| Compound | Space group | System | Functional | Remark | Result | experiment |
|---|---|---|---|---|---|---|
| 1T-niobium diselenide | - | under biaxial strain of -1.5% in the (0001) plane | GFN1-xTB (tight binding) | without LO-TO splitting | highest-frequency Γ mode without LO–TO splitting 282 cm⁻¹ | - |
| AlB2-type yttrium diboride | - | uniaxial [1-100] strain of -0.75% | DFT-PBEsol | - | calculated electronic band gap 0.00 eV | unstrained YB2 (P6/mmm): band gap = 0 eV (metallic, no gap) |
| MgZnO2 | R-3m | - | SCAN | doubtful: it includes the strain energy of another functional's geometry | relative energy vs. the Pmmn polymorph 2.47 meV per atom | - |
| chalcopyrite copper gallium diselenide | I-42d | under biaxial strain of -0.8% in the (001) plane | SevenNet-0 (machine-learned potential) | - | strain energy per atom 0.508 meV per atom; mean in-plane normal stress in the tension-positive convention -0.451 GPa | - |
| AlY3N4 | R-3m | at the lattice parameters of Sc3AlN4 | DFT-PBEsol | - | lowest q = 0 optical phonon frequency ν_opt (minus sign if imaginary) 148.9 cm⁻¹ | - |
| V3SnGe4 | P-43m | - | DFT (r2SCAN) | - | magnetization M 0.37 μ_B/atom | - |
| In2AgLiS4 | I-4 | - | PET-OMAD-S (machine-learned potential) | - | Hill-averaged shear modulus GH 16.82 GPa; Young's modulus E in the Hill approximation 45.01 GPa; C11 58.77 GPa; C12 38.12 GPa; C13 40.37 GPa; C33 60.90 GPa | - |
| TaZn2 | P63/mmc | +2% biaxial strain in the (0001) plane, other dimensions held | PET-MAD-S 1.6 (machine-learned potential) | - | strain energy per atom 11.61 meV per atom; mean in-plane normal stress in the tension-positive convention 6.131 GPa | - |
| Mg2Lu | Fd-3m | - | DFT-PBEsol | - | electronic DOS in a window of about ±0.2 eV centered on the Fermi energy 0.935 states/eV per atom | - |
| AuSi4 | Ccce | - | PET-MAD-S 1.6 (machine-learned potential) | - | enthalpy of formation 0.38 eV atom⁻¹ | - |
| PtZrSe4 | P2/m | +3% strain along [100], no Poisson relaxation | PBE0 | - | calculated electronic band gap 1.04 eV | - |
| Al2TiHf3C2 | P3m1 | under biaxial strain of -1.5% in the (10-10) plane | PET-MAD-S 1.6 (machine-learned potential) | - | strain energy per atom 7.218 meV per atom; mean in-plane normal stress in the tension-positive convention -5.003 GPa | - |
| TaScSbP | P-6m2 | P-6m2-type order, 5% pairs of dissimilar atoms | DFT-PBEsol | - | density 8.033 g/cm3; mean nearest-neighbour (NN) spacing 2.609 Å; lattice parameter along the a axis 3.726 Å; c-axis length 26.04 Å | - |
| NbW2MoSe8 | Pmm2 | +2% uniaxial strain along [001] | GFN1-xTB (tight binding) | doubtful: the average over energy may be far from the value at the Fermi level itself, and can even change the other way | electronic DOS in a window of about ±0.4 eV centered on the Fermi energy 0.299 states/eV per atom | - |
| Zr3SiO8 | P2/m | - | DFT-PBE | - | density 5.031 g/cm3; mean nearest-neighbour (NN) spacing 1.968 Å; lattice parameter along the a axis 4.715 Å; length of lattice vector b 3.166 Å; c-axis length 9.505 Å; β angle of the conventional unit cell 91.57 deg | - |
| CdPbS2 | P3m1 | - | HSE03 | - | calculated minimum direct energy gap 2.462 eV | - |
| Hf3Sr2BaO9 | Cmmm | - | DFT-PBE | - | density 7.631 g/cm3; mean nearest-neighbour (NN) spacing 2.239 Å; lattice parameter along the a axis 5.886 Å; length of lattice vector b 17.64 Å; c-axis length 4.159 Å; average distance from the Hf site to its 6 nearest neighbors 2.080 Å | - |
| Zr2PbBaO6 | Pmm2 | - | MACE-MPA-0 (machine-learned potential) | without LO-TO splitting | highest-frequency Γ mode without LO–TO splitting 691 cm⁻¹ | - |
| AlGaIn2O6 | R3 | - | DFT (LDA) | - | calculated minimum direct energy gap 1.912 eV | - |
| hcp magnesium | - | uniaxial [11-20] strain of +2.25% | DFT-PBEsol | - | electronic DOS in a window of about ±0.2 eV centered on the Fermi energy 0.418 states/eV per atom; tension-positive uniaxial stress 0.000 GPa | - |
| ordered Ga0.75Al0.25N | Pm | under biaxial strain of -1.5% in the (001) plane | GFN1-xTB (tight binding) | - | strain energy per atom 3.644 meV per atom; mean in-plane normal stress in the tension-positive convention -3.104 GPa | - |
| Sr2ZrSnO6 | I4/m | +2.25% biaxial strain in the (001) plane | DFT-PBEsol | - | volume 13.9 Å³/atom | - |
| Be2Si | Fm-3m | - | PW91 | - | electronic DOS in a window of about ±0.2 eV centered on the Fermi energy 0.136 states/eV per atom | - |
| ScNaSe2O6 | Pnma | shear strain of +6.75% between the [010] and [100] directions | DFT (r2SCAN) | doubtful: the cells may differ in a second way, such as a distortion that only some of them made, so their differences needn't come from the stated change | hole effective mass (harmonic mean over directions) 1.939 m0; strain energy per atom 0.227 meV per atom | - |
| AlGaTi6C2 | P4/mmm | - | DFT-PBEsol | - | density 4.800 g/cm3; mean nearest-neighbour (NN) spacing 2.236 Å; lattice parameter along the a axis 4.133 Å; c-axis length 8.263 Å; average distance from the Ti site to its 2 nearest neighbors 2.066 Å | - |
| CuNi2Co | C2/m | (001) in-plane biaxial strain of +2%, no out-of-plane cell relaxation | DFT (LDA) | - | magnetization M 0.68 μ_B/atom | - |
| chalcopyrite copper gallium telluride | I-42d | under biaxial strain of -1.6% in the (001) plane | PW91 | - | volume 28.2 Å³/atom | - |
| ordered Ga0.5Al0.5N | Pmc21 | - | revPBE+D3 | - | calculated minimum direct energy gap 2.873 eV | - |
| MoVS4 | P-6m2 | -2.4% biaxial strain in the (0001) plane, other dimensions held | PBE+D3(BJ) | - | mean nearest-neighbour (NN) spacing 2.351 Å; d_min(S–first shell) 2.320 Å; largest S–ligand distance in the first coordination shell 2.381 Å | - |
| Mn3VO8 | Pmmm | (010) in-plane biaxial strain of +1.5%, no out-of-plane cell relaxation | DFT-PBE | doubtful | mean nearest-neighbour (NN) spacing 1.913 Å; d_min(O–first shell) 1.903 Å; largest O–ligand distance in the first coordination shell 1.973 Å | - |
| B4P2AsSb | Cm | - | GFN1-xTB (tight binding) | without LO-TO splitting | highest-frequency Γ mode without LO–TO splitting 764 cm⁻¹ | - |
| SnHfO4 | P-4m2 | - | DFT-PBE | - | lowest q = 0 optical phonon frequency ν_opt (minus sign if imaginary) 40.97 cm⁻¹ | - |